Calculated properties

Compound; System; Functional; Remark; Result
NH2-terminated α-cristobalite SiO2(101) at 4.9 NH2 nm⁻²; "etch step (*O)2SiF2 + HF(g) + NH3(g) → (*O)SiF3 + *OH + NH3(g) (HF breaking the Si-O back bond, with NH3 as the proton's relay; once the site has reacted with 1 HF), periodic slab with a lateral area of 1.63 nm²"; HSE06-D3(BJ)//r2SCAN+rVV10 with a CCSD(T) cluster correction; "r2SCAN+rVV10 missed its lab check on barriers; the products lie above the transition state; the saddle covers only part of the step; the surface is metastable, as it has a lower form"; "activation energy from the adsorbed state 0.53 eV; transition-state energy relative to the separated reactants -0.54 eV"
a bilayer of ZrSSe (S-Zr-Se from the bottom) on ZrS2 in AbC BaC stacking; sites lettered from the bottom, anions in capitals, strained to a common lattice; rev-vdW-DF2 with spin-orbit coupling; not checked against measurements; "Γ-point valence band edge referenced to the upper vacuum level -5.834 eV; fraction of the VBM state localized on layer 1 from the bottom 0.00 %; fraction of the VBM state localized on layer 2 from the bottom 100 %; CBM energy at the M point referenced to the top-surface vacuum level -5.499 eV; layer-projected weight of the conduction band minimum (CBM) on layer 1 from the bottom 99 %; layer-projected weight of the conduction band minimum (CBM) on layer 2 from the bottom 1 %"
amorphous In-Ga oxide (In:Ga = 2:1); "O atom (bonded to 2 In and 1 Ga; 2.87 Å from the defect) (the lower in shift of 2 such) at interstitial H (charge -1; as H on metal; nearest metals Ga at 1.6 Å, In at 2.1 Å, In at 2.6 Å, In at 3.2 Å and In at 3.5 Å)"; DFT (r2SCAN); "not checked against measurements; a learned potential made the glass; usually not the lowest form at this charge; without the cell's charged background, about 0.2 eV higher per unit of positive charge; with the core hole its sign may differ"; "initial-state O 1s core-level binding energy shift relative to the O average in the defect-free film -0.40 eV; defect-induced initial-state shift in the O 1s binding energy of the same atom -0.04 eV"
clean α-Al2O3(1-102) slab; "surface Al atom (bonded to 5 O, and to S of the adsorbate; 0.2 Å below the adsorbate-free surface's top heavy atom) beside intact adsorbed EtSH, coverage 0.82 × 10¹⁴ cm⁻²"; HSE06 ΔSCF on r2SCAN+rVV10 geometries; "its lab check passed, but had no case like this; its calibration, in a metal, may not carry over; at best metastable, as a reacted form is lower"; BE(Al 2p3/2) relative to E_vac of the surface prior to adsorption (single-line experimental calibration) 79.07 eV
(CH3)3CNH2* on Mo(110) at an acac precoverage of 2.3 nm⁻²; 1.75 nm² cell, acac: acetylacetonate; r2SCAN+rVV10//rev-vdW-DF2; "the same calculation in rev-vdW-DF2 missed its lab check on clean surfaces; the layer has a lower arrangement that the search missed"; adsorption energy E_ads (negative = bound) -1.06 eV
monoclinic (P21/c) ZrO2 with Ti on 12.5% of the cation sites; clamped to the polar phase's (001) plane at -2% biaxial strain, in its own lowest orientation, one quasi-random Zr28Ti4O64 cell; r2SCAN+rVV10; -; Q_Bader(Zr), mean 2.67 e
6-atom Cu cluster on Si(100)-(2×1):Cl with one Cl on each dimer atom; not reacted with the substrate; DFT (PBEsol); "the same calculation in r2SCAN+rVV10 missed its lab check; an atom lies within the surface; a larger cell may hold a lower, longer shape; rests on an intact structure that is metastable against reacting with the surface; the flat form isn't level"; energy difference between heaped or upright and flat-lying structures (former minus latter) -0.15 eV
monoclinic HfO2(-111) hydroxylated to 2.3 terminal OH/nm² and 2.3 bridging OH/nm²; "reaction O-SiH3* + H2O → O-SiH2(OH)* + H2 (co-reactant's ligand exchange; following O-H* + SiH3(NiPr2) → O-SiH3* + HNiPr2; the grafted Si is bonded to two O of the surface), periodic cell with a 1.31 nm² cross section"; rev-vdW-DF2//r2SCAN+rVV10; "not checked against measurements; a state may be no true minimum"; "reaction energy from isolated reactants to adsorbed products (before desorption) -1.80 eV; volatile by-product desorption energy 0.14 eV"